Calculated properties

r²SCAN+rVV10 predicts that K2InBiO [P2_1/m, monoclinic] has an energy separation between the two highest valence bands of 0.56 eV. r²SCAN+rVV10 gives CsRuHBr6 [P-1, triclinic] a hole effective mass at 17° from the normal to the ac plane of 3.5 m_e, a m_h* at 15° from [11−1] of 8.4 m_e and a m_h* at 15° from [101] of 27 m_e. r2SCAN predicts that Ca2Ge3O8 [C2/m] has a hole effective mass along the b axis of 2.2 m_e, a hole band mass in a direction inclined at 9° to [100] of 5.5 m_e and a hole effective mass at 9 degrees from the direction perpendicular to the ab plane of 14 m_e. r²SCAN+U predicts that Ba2CoRhO6 [I4/mmm, tetragonal] has an average volume of barium atoms by Bader partitioning of 20.4 Å³, an average volume of cobalt atoms by Bader partitioning of 7.9 Å³, an average volume of rhodium atoms by Bader partitioning of 10.0 Å³ and an average volume of oxygen atoms by Bader partitioning of 11.6 Å³. r2SCAN predicts that Na3In2RhO6 [C2/m, monoclinic] has a band gap E_g neglecting spin-orbit coupling (r2SCAN) of 1.97 eV. r2SCAN gives ErRu2Ge2 [I4/mmm] a shortest Ru–Ge bond length of 2.41 angstrom and a shortest Er–Ru bond length of 3.22 angstrom. r2SCAN gives AgInZrS4 [Imma, orthorhombic] a zz component of the Ag electric-field-gradient tensor in its principal axis system of 1.53 ×10²¹ V/m², an Ag quadrupolar asymmetry parameter η_Q of 0.49, a zz component of the In electric-field-gradient tensor in its principal axis system of 9.08 ×10²¹ V/m², an In quadrupolar asymmetry parameter η_Q of 0.32, a magnitude of C_Q(In) of 170 MHz and a max. NQR freq. (In) of 28.0 MHz. r2SCAN predicts that TbYV2O8 [I-4m2] has a zz component of the Y electric-field-gradient tensor in its principal axis system of 3.72 ×10²¹ V/m² and an Y quadrupolar asymmetry parameter η_Q of 0.00. r2SCAN predicts that Ba2NiSi3 [P-62m, hexagonal] has a second-order elastic constant C11 of 83.7 GPa, a second-order elastic constant C12 of 36.1 GPa, a second-order elastic constant C13 of 27.3 GPa, a second-order elastic constant C33 of 138 GPa and a second-order elastic constant C44 of 34.9 GPa. r²SCAN+U gives AgBiNiF6 [P-31c, trigonal] a dE_g/dP of -74.5 meV/GPa, a computed band-gap deformation potential dE_g/d ln V of 2.51 eV, a computed dE_g^dir/d ln V of 2.66 eV, a d ln M/d ln V of 0.01 and a hydrostatic bulk modulus of 33.7 GPa. r2SCAN predicts that Na2PbCeSe4 [P2/m, monoclinic] has a band gap E_g neglecting spin-orbit coupling (r2SCAN) of 0.42 eV. r2SCAN gives BaCoZn3 [Pm-3m, cubic] an atomic volume of 21.1 A^3/atom. r2SCAN predicts that NiPdAs [P4/nmm, tetragonal] has an interband imaginary permittivity ε″ at 0.5 eV of 80, an interband imaginary permittivity ε″ at 0.75 eV of 29, an interband imaginary permittivity ε″ at 1 eV of 19, an interband imaginary permittivity ε″ at 1.25 eV of 16, an interband imaginary permittivity ε″ at 1.5 eV of 13 and an interband imaginary permittivity ε″ at 2 eV of 14. HSE06 gives K3Mo2O7Br [P63/mmc] a computed smallest direct band-gap energy E_g,dir of 4.33 eV and a computed band-gap energy (incl. SOC) of 4.24 eV. r2SCAN gives Mg3Rh2PdSn3 [P-62m] (remark: metallic, and in good metals electrons carry most of the heat) a K/G of 2.38, a longitudinal wave velocity of 4.62 km s⁻¹, a S-wave velocity V_S of 2.40 km s⁻¹, a mean sound velocity v_m of 2.68 km s⁻¹, a T_D of 306 K and a κ_ph,min of 0.77 W/(m·K). r2SCAN predicts that KLaPdO3 [C2/m, monoclinic] has a second-order elastic constant C46 of 2.9 GPa.